| Formula | Symmetry | System | Theory | Intraband plasma frequency [eV] |
|---|---|---|---|---|
| Ca7Tl3O2 | Cmmm, #65 | - | r2SCAN, from the optical spectrum | 2.45 |
| Ba2Sn2Bi | Cmmm, #65 | - | r2SCAN+rVV10, from the optical spectrum | 3.00 |
| Sc3C2 | R-3m, #166 | - | r2SCAN+rVV10, from the optical spectrum | 2.04 |
| Hf2CuAl3 | R-3m, #166 | - | r2SCAN, from the optical spectrum | 3.77 |
| CaMg4Zn | Pmma, #51 | - | r2SCAN, from the optical spectrum | 4.96 |
| ScZrCoSi2 | C2/m, #12 | - | r2SCAN, from the optical spectrum | 2.51 |
| Hf3AlO | Cmcm, #63 | - | r2SCAN, from the optical spectrum | 3.72 |
| BaSnSb2 | I4/mcm, #140 | - | r2SCAN+rVV10, from the optical spectrum | 1.55 |
| Ho6Cu16Al7 | Fm-3m, #225 | - | r2SCAN, from the optical spectrum | 2.33 |
| LaNiCuSn2 | P4/nmm, #129 | - | r2SCAN, from the optical spectrum | 4.75 |
| Ca2Ni7P4 | Pmn21, #31 | - | r2SCAN, from the optical spectrum | 1.97 |
| MgTi4O8 | F-43m, #216 | wavelength: 633, thickness: 10 | PBEsol, from the optical spectrum | 2.51 |
| Li2Pd3B | P4332, #212 | - | r2SCAN, from the optical spectrum | 2.82 |
| G-phase Sc6Ni16Ge7 | - | - | r2SCAN+rVV10, from the optical spectrum | 2.95 |
| Mn3Co4Si | R-3m, #166 | - | r2SCAN, from the optical spectrum | 2.84 |
| Fe8Al3 | R-3m, #166 | - | r2SCAN, from the optical spectrum | 5.83 |